Computed values

## polar o-phase (Pca21) HfO2 (001) film with 6 layers of metal ions and vacuum on both sides, polar axis: c, cell area: 26 Å², H2O uptake: 2 per face per cell, face labels: as-cut polarization
HSE06 on r2SCAN+rVV10 geometries results
remark: not checked against measurements; the film left that phase as it relaxed, and what it became depends on the search; sensitive to the arrangement of H
vacuum level (VL) offset of the +P face with respect to the −P face: 0.01 eV

## polar o-phase (Pca21) ZrO2 (011) film with 12 layers of metal ions and vacuum on both sides, c as polar axis, positive polar surface functionalized with OH⁻ and negative one with H⁺, areal density 1 per 38 Å² each
PBEsol on r2SCAN+rVV10 geometries results
remark: not checked against measurements; sensitive to the arrangement of H
vacuum level (VL) offset of the +P face with respect to the −P face: 1.08 eV

## polar o-phase (Pca21) Hf0.5Zr0.5O2 (011) film with 10 layers of metal ions and vacuum on both sides, polar axis: c, ordering: alternate Hf and Zr planes, adsorbates: none
LDA on r2SCAN+rVV10 geometries results
remark: not checked against measurements; it may have no barrier to the lower form; only metastable
vacuum level (VL) offset of the +P face with respect to the −P face: -2.22 eV